DFT results

amorphous InGaZnO4, In atom (bonded to 6 O; 3.70 Å from the defect) at an O vacancy (charge +2; the missing O was bonded to 3 In and 1 Zn; nearest metals In at 2.1 Å, Zn at 2.2 Å, In at 2.4 Å, In at 2.9 Å and Ga at 3.0 Å) by DFT-r2SCAN (remark: not checked against measurements; a learned potential made the glass; without the cell's charged background, about 0.2 eV higher per unit of positive charge; with the core hole its sign may differ) → initial-state chemical shift of the In 1s binding energy from its mean in the defect-free film 0.01 eV, change in the atom's initial-state In 1s binding energy on introducing the defect -0.02 eV
amorphous oxide of In and Zn in the atomic ratio 1:5, In atom (bonded to 4 O and 1 H; to 5 O without the defect; 2.10 Å from the defect) at an O vacancy holding one H (charge +1; as H on metal; the missing O was bonded to 3 In; nearest metals In at 2.1 Å, In at 2.2 Å, In at 2.9 Å, In at 3.5 Å and Zn at 3.6 Å) by DFT-r2SCAN (remark: not checked against measurements; a learned potential made the glass; without the cell's charged background, about 0.2 eV higher per unit of positive charge; with the core hole its sign may differ) → initial-state chemical shift of the In 1s binding energy from its mean in the defect-free film 0.73 eV, change in the atom's initial-state In 1s binding energy on introducing the defect 0.56 eV
In-Ga-Zn oxide (amorphous, 4:2:3 metal atomic ratio), In atom (bonded to 5 O and 1 H; to 6 O without the defect; 2.01 Å from the defect) at interstitial H (charge -1; as H on metal; nearest metals In at 2.0 Å, In at 2.0 Å, In at 2.3 Å, Zn at 3.0 Å and Zn at 3.0 Å) by DFT-r2SCAN (remark: not checked against measurements; a learned potential made the glass; usually not the lowest form at this charge; includes a lasting rearrangement of the glass; without the cell's charged background, about 0.2 eV higher per unit of positive charge; with the core hole its sign may differ) → initial-state chemical shift of the In 1s binding energy from its mean in the defect-free film 0.23 eV, change in the atom's initial-state In 1s binding energy on introducing the defect 0.31 eV
In-Ga-Zn oxide (amorphous, 2:1:1 metal atomic ratio), In atom (bonded to 5 O; 3.34 Å from the defect) at interstitial H (charge +1; as a hydroxyl; nearest metals Zn at 2.4 Å, Ga at 2.5 Å, In at 2.6 Å, In at 2.7 Å and In at 2.7 Å) by DFT-r2SCAN (remark: not checked against measurements; a learned potential made the glass; without the cell's charged background, about 0.2 eV higher per unit of positive charge; with the core hole its sign may differ) → initial-state chemical shift of the In 1s binding energy from its mean in the defect-free film 0.16 eV, change in the atom's initial-state In 1s binding energy on introducing the defect -0.11 eV
amorphous oxide of In and Ga in the atomic ratio 3:1, In atom (bonded to 6 O; 3.68 Å from the defect) at an O vacancy (charge 0; the missing O was bonded to 2 In and 1 Ga; nearest metals Ga at 1.6 Å, In at 2.0 Å, In at 2.6 Å, In at 2.9 Å and In at 3.7 Å) by DFT-r2SCAN (remark: not checked against measurements; a learned potential made the glass; with the core hole its sign may differ) → initial-state chemical shift of the In 1s binding energy from its mean in the defect-free film -0.06 eV, change in the atom's initial-state In 1s binding energy on introducing the defect 0.06 eV
In-Ga-Zn oxide (amorphous, 2:1:2 metal atomic ratio), In atom (bonded to 6 O; 3.86 Å from the defect) at interstitial H (charge -1; as H on metal; nearest metals Zn at 1.8 Å, In at 1.8 Å, Zn at 3.0 Å, Ga at 3.0 Å and In at 3.0 Å) by DFT-r2SCAN (remark: not checked against measurements; a learned potential made the glass; usually not the lowest form at this charge; includes a lasting rearrangement of the glass; without the cell's charged background, about 0.2 eV higher per unit of positive charge; with the core hole its sign may differ) → initial-state chemical shift of the In 1s binding energy from its mean in the defect-free film -0.26 eV, change in the atom's initial-state In 1s binding energy on introducing the defect 0.02 eV
In-Ga-Zn oxide (amorphous, 5:1:6 metal atomic ratio), In atom (bonded to 6 O; 3.30 Å from the defect) at interstitial H (charge -1; as H on metal; nearest metals Zn at 1.9 Å, In at 2.0 Å, In at 2.2 Å, Zn at 3.2 Å and Ga at 3.3 Å) by DFT-r2SCAN (remark: not checked against measurements; a learned potential made the glass; usually not the lowest form at this charge; without the cell's charged background, about 0.2 eV higher per unit of positive charge; with the core hole its sign may differ) → initial-state chemical shift of the In 1s binding energy from its mean in the defect-free film -0.30 eV, change in the atom's initial-state In 1s binding energy on introducing the defect -0.08 eV
In2O3 (amorphous), In atom (bonded to 5 O; to 6 O without the defect; 3.49 Å from the defect) at interstitial H (charge -1; as a hydroxyl; nearest metals In at 2.4 Å, In at 2.5 Å, In at 2.6 Å, In at 2.8 Å and In at 3.1 Å) by DFT-r2SCAN (remark: not checked against measurements; a learned potential made the glass; the structure isn't a minimum in HSE06; metals trap two of the electrons, and in HSE06 such forms are almost never as stable as charge +1; includes a lasting rearrangement of the glass; without the cell's charged background, about 0.2 eV higher per unit of positive charge; with the core hole its sign may differ) → initial-state chemical shift of the In 1s binding energy from its mean in the defect-free film 0.03 eV, change in the atom's initial-state In 1s binding energy on introducing the defect 0.16 eV
In-Ga-Zn oxide (amorphous, 5:1:3 metal atomic ratio), In atom (bonded to 6 O; to 5 O without the defect; 3.71 Å from the defect) at interstitial H (charge -1; as a hydroxyl; nearest metals In at 2.5 Å, In at 2.6 Å, In at 2.6 Å, In at 2.7 Å and Zn at 3.4 Å) by DFT-r2SCAN (remark: not checked against measurements; a learned potential made the glass; it may ionize in a larger cell; metals trap two of the electrons, and in HSE06 such forms are almost never as stable as charge +1; includes a lasting rearrangement of the glass; without the cell's charged background, about 0.2 eV higher per unit of positive charge; with the core hole its sign may differ) → initial-state chemical shift of the In 1s binding energy from its mean in the defect-free film 0.24 eV, change in the atom's initial-state In 1s binding energy on introducing the defect -0.71 eV
amorphous In-Ga-Zn oxide (In:Ga:Zn = 3:1:1), In atom (bonded to 6 O; 3.67 Å from the defect) at an O vacancy holding one H (charge -1; as H on metal; the missing O was bonded to 3 In and 1 Ga; nearest metals Ga at 1.7 Å, In at 2.4 Å, In at 2.6 Å, In at 2.9 Å and In at 3.4 Å) by DFT-r2SCAN (remark: not checked against measurements; a learned potential made the glass; it may ionize in a larger cell; metals trap two of the electrons, and in HSE06 such forms are almost never as stable as charge +1; includes a lasting rearrangement of the glass; without the cell's charged background, about 0.2 eV higher per unit of positive charge; with the core hole its sign may differ) → initial-state chemical shift of the In 1s binding energy from its mean in the defect-free film -0.51 eV, change in the atom's initial-state In 1s binding energy on introducing the defect -0.48 eV
In-Ga-Zn oxide (amorphous, 3:1:2 metal atomic ratio), In atom (bonded to 6 O; 2.89 Å from the defect) at interstitial H (charge -1; as a hydroxyl; nearest metals Zn at 2.5 Å, Ga at 2.9 Å, In at 2.9 Å, Ga at 2.9 Å and In at 3.0 Å) by DFT-r2SCAN (remark: not checked against measurements; a learned potential made the glass; it may ionize in a larger cell; metals trap two of the electrons, and in HSE06 such forms are almost never as stable as charge +1; without the cell's charged background, about 0.2 eV higher per unit of positive charge; with the core hole its sign may differ) → initial-state chemical shift of the In 1s binding energy from its mean in the defect-free film -0.22 eV, change in the atom's initial-state In 1s binding energy on introducing the defect 0.09 eV
In-Ga-Zn oxide (amorphous, 2:1:3 metal atomic ratio), In atom (with a share of the trapped electrons; neighbours O at 2.08, 2.17, 2.21 and 2.29 Å; nearest metal In at 2.82 Å; 2.67 Å from the defect) at interstitial H (charge -1; as a hydroxyl; nearest metals Zn at 2.4 Å, Ga at 2.5 Å, In at 2.7 Å, In at 2.7 Å and In at 2.7 Å) by DFT-r2SCAN (remark: not checked against measurements; a learned potential made the glass; metals trap two of the electrons, and in HSE06 such forms are almost never as stable as charge +1; includes a lasting rearrangement of the glass; without the cell's charged background, about 0.2 eV higher per unit of positive charge; with the core hole its sign may differ) → initial-state chemical shift of the In 1s binding energy from its mean in the defect-free film 0.42 eV, change in the atom's initial-state In 1s binding energy on introducing the defect 0.60 eV